Computed values

DFT-r2SCAN gives Bi2 Ca2 Cs1 Rb1 (space group P4mm, tetragonal) a V/N of 44.4 Å3/atom.
DFT-r2SCAN gives Sn5Si3Ge2 (space group Cm) a V/N of 27.7 Å3/atom.
SevenNet-0 (machine-learned potential) gives Ag1 In1 Se3 Zn1 (space group Cm, monoclinic) a V/N of 27.2 Å3/atom.
DFT-HSE06 gives cubic RbPbBr3 (space group Pm-3m, cubic) a V/N of 41.9 Å3/atom.
rVV10 gives Ca2 In2 S5 (space group P-3m1, trigonal) a V/N of 25.6 Å3/atom.
DFT-r2SCAN predicts that Cd3 Hg1 S4 Se2 Zn2 (space group P1, triclinic) has a V/N of 24.5 Å3/atom.
rVV10 gives Hf1 Se3 Sn1 (space group P2_1/m, monoclinic) a V/N of 27.8 Å3/atom.
DFT-r2SCAN predicts that Ba1 Cu1 Ni1 P4 (space group I-4m2, tetragonal) has a V/N of 18.1 Å3/atom.
PET-OMat-S (machine-learned potential) gives Ge2 Hf2 Nb1 (space group P4/mbm, tetragonal) a V/N of 18.2 Å3/atom.
SevenNet-0 (machine-learned potential) gives Nb1 O4 V1 (space group Cmcm, orthorhombic) a V/N of 13.9 Å3/atom.
DFT-PBEsol gives Al3 Ga1 Hf8 S2 (space group P1, triclinic) (remark: doubtful: it relaxed to a cell whose proportions differ from the given one's by over 8%) a V/N of 18.7 Å3/atom.
DFT (LDA) predicts that B2 Co2 La1 (space group I4/mmm, tetragonal) has a V/N of 12.6 Å3/atom.
MACE-MPA-0+D3(BJ) (machine-learned potential) gives Li2SnO3 (space group Cmc21) a V/N of 11.9 Å3/atom.
DFT-r2SCAN predicts that Cu2 Ta1 Ti3 V6 (space group R3m, rhombohedral) has a V/N of 14.4 Å3/atom.
DFT-PBEsol predicts that Ni5AuIn2 (space group I4/mmm) has a V/N of 13.4 Å3/atom.
DFT-PBEsol gives La2 O12 W3 (space group C2/c, monoclinic) a V/N of 15.0 Å3/atom.
MACE-MPA-0 (machine-learned potential) predicts that TiW4 (space group I4/m) has a V/N of 16.1 Å3/atom.
BEEF-vdW gives ZrTi3Mn2 (space group P4/mmm) a V/N of 15.6 Å3/atom.
SevenNet-l3i5+D3(BJ) (machine-learned potential) predicts that Zn2SnGeO6 (space group R3) has a V/N of 10.6 Å3/atom.
PET-MAD-S 1.6 (machine-learned potential) predicts that Zn5TeS2Se2 (space group P1) has a V/N of 22.4 Å3/atom.
DFT-r2SCAN predicts that Ag3Au2In (space group P1) has a V/N of 18.0 Å3/atom.
SevenNet-l3i5 (machine-learned potential) predicts that Pd1 V5 (space group C2/m, monoclinic) has a V/N of 13.8 Å3/atom.
SevenNet-l3i5 (machine-learned potential) gives ordered Hf3Te0.5S0.5 (space group I222, orthorhombic) a V/N of 20.7 Å3/atom.
DFT-r2SCAN gives AgZnPS3O (space group P1) a V/N of 20.3 Å3/atom.
DFT-r2SCAN gives Au4 La1 Ni4 Y5 (space group P1, triclinic) a V/N of 21.5 Å3/atom.
DFT-r2SCAN gives As2 Ga5 In1 P4 (space group Cm, monoclinic) a V/N of 22.0 Å3/atom.
r2SCAN+rVV10 gives Cu1 Ni1 V2 (space group P4/mmm, tetragonal) a V/N of 11.8 Å3/atom.
DFT-r2SCAN gives Au1 C2 Li1 (space group P-6m2, hexagonal) a V/N of 16.1 Å3/atom.
DFT-r2SCAN gives Ga2 Mg4 Sr1 (space group Cmmm, orthorhombic) a V/N of 23.7 Å3/atom.
DFT-r2SCAN gives Ga1 O3 Sc1 (space group P6_3/mmc, hexagonal) a V/N of 11.0 Å3/atom.
r2SCAN+D3(BJ) predicts that Mo1 S3 Se1 W1 (space group P2/m, monoclinic) has a V/N of 18.6 Å3/atom.
DFT-r2SCAN gives Ti5In4 (space group I4/mmm) a V/N of 19.0 Å3/atom.